Computed values

Calculations on an ultrathin sheet of ordered Sn0.5Ge0.5Te0.75Se0.25 with GGA-PBEsol (remark: doubtful) yield an ionization potential (IP) of 4.04 eV.

With LAK, we obtain for the (11-20) surface of wurtzite BP in P63mc (4.8 Å film) an ionization potential (IP) of 6.06 eV.

With GGA-PBEsol, we obtain for the (110) surface of InGaS3 in C2/m (11.0 Å film) an ionization potential (IP) of 5.64 eV.

Calculations on an ultrathin sheet of Cl6 Fe1 Sc1 in #146 (2 layers) with rev-vdW-DF2 yield an ionization potential (IP) of 7.51 eV.

With GGA-PBE, we obtain for the (001) facet of ordered CuGa0.5Al0.5O2 in #58 (4.4 Å film) an ionization potential (IP) of 4.62 eV.

With GGA-PBEsol, we obtain for the (001) facet of Ge2 O6 Ti1 in #15 (7.9 Å film) (remark: doubtful: the result may have an error that comes from the set-up or the analysis) an ionization potential (IP) of 7.02 eV.

Calculations on the (11-20) surface of In2NAs in P3m1 (3.9 Å film) with GGA-PBEsol yield an ionization potential (IP) of 5.17 eV.

With HSE06@PBE, we obtain for the (110) facet of zincblende zinc oxide (9.8 Å film) an ionization potential (IP) of 7.50 eV. When ZnO (P63mc) is measured, the ionisation energy is 7.82 eV (photothreshold).

Calculations on an ultrathin sheet of Al1 Ga1 O3 in #160 (1 layer) with HSE06+D3(BJ) (remark: doubtful) yield an ionization potential (IP) of 9.62 eV.

With PBE+D3(BJ), we obtain for an ultrathin sheet of cadmium chloride in #166 (1 layer) an ionization potential (IP) of 7.98 eV.

With r²SCAN, we obtain for the (010) facet of barium zinc fluoride in #36 (14.6 Å film) an ionization potential (IP) of 7.54 eV.

Calculations on the (100) facet of Al3 B2 P5 in #44 (7.2 Å film) with HSE06@PBE yield an ionization potential (IP) of 5.97 eV.

Calculations on the (111) facet of cubic strontium fluoride (16.6 Å film) with HSE06@PBE yield an ionization potential (IP) of 9.50 eV. Measurements on SrF2 (Fm-3m) find an ionisation energy of 10.96 eV (printed as work function, counted from valence band top).

With r²SCAN, we obtain for the (010) surface of In2Ga3P5 in Cm (6.0 Å film) an ionization potential (IP) of 5.54 eV.

Calculations on an ultrathin sheet of ordered In0.5Ga0.5S in #160 (1 layer) with PBEsol+D3 (remark: doubtful) yield an ionization potential (IP) of 6.26 eV.

With GGA-PBEsol, we obtain for the (11-20) facet of Cd1 Pb1 Te2 in #166 (8.8 Å film) an ionization potential (IP) of 4.75 eV.

With GGA-PBE, we obtain for the (111) facet of antifluorite rubidium selenide in #225 (18.4 Å film) an ionization potential (IP) of 3.02 eV.

Calculations on the (100) facet of ordered Ga0.2Al0.8P in #44 (3.9 Å film) with HSE06@PBE yield an ionization potential (IP) of 6.45 eV.

Calculations on the (010) facet of Al1 As6 Ga5 in #8 (12.2 Å film) with DFT-LDA yield an ionization potential (IP) of 5.06 eV.

Calculations on the (100) surface of KLaTi2O6 in I-42m (8.2 Å film) with GGA-PBEsol yield an ionization potential (IP) of 6.15 eV.

Calculations on a (111) film of Li2Te (about 11 Å thick) with PW91+U yield an ionization potential (IP) of 4.62 eV.

Calculations on an ultrathin sheet of germanium monosulfide with HSE yield an ionization potential (IP) of 5.51 eV.

With rev-vdW-DF2, we obtain for the (10-10) facet of ordered Sn0.5Ge0.5 in #186 (3.7 Å film, hydrogen-capped) an ionization potential (IP) of 5.00 eV.

With optB86b-vdW, we obtain for the (110) facet of zincblende Si0.5Ge0.5 in #216 (4.0 Å film, hydrogen-capped) an ionization potential (IP) of 5.17 eV.

Calculations on the (010) facet of Cd1 Hg2 Te3 in #44 (13.8 Å film) with AM05 yield an ionization potential (IP) of 4.93 eV.

Calculations on a (001)-cut slab of barium orthostannate (about 13 Å thick) with GGA-PBEsol yield an ionization potential (IP) of 3.58 eV.

Calculations on the (110) surface of rock-salt SrS in Fm-3m (4.2 Å film) with SCAN yield an ionization potential (IP) of 4.80 eV.

With PBE+D3(BJ), we obtain for the (010) surface of Al4P2AsSb in Cm (10.1 Å film) an ionization potential (IP) of 5.23 eV.

Calculations on a (11-20)-cut slab of magnesium telluride (about 9 Å thick) with GGA-PBE yield an ionization potential (IP) of 5.91 eV.

Calculations on the (11-20) facet of As1 Br1 Cd2 in #156 (8.3 Å film) with GGA-PBEsol yield an ionization potential (IP) of 4.91 eV.

With GGA-PBE, we obtain for the (11-20) facet of Hg1 N2 Sn1 in #160 (5.4 Å film) an ionization potential (IP) of 5.02 eV.

Calculations on an ultrathin sheet of Sb2 Se1 Te2 in #6 (2 layers) with PBE+D3(BJ) (remark: doubtful) yield an ionization potential (IP) of 4.97 eV.